Computed values

RPBE at r2SCAN's lattice gives Sn on Si's site next to interstitial N in diamond cubic Si (Fd-3m) (charge 0, Cs symmetry, local vibrational mode: the 3rd highest of 3, mostly of atoms other than the defect's N) an ω$_{harm}$ (64-site cell, 1 k-point) of 534 cm-1.